With HSE06, we obtain for CdBeTe<sub>2</sub> (cadmium beryllium telluride) in No. 122 a calculated band gap of 2.67 eV.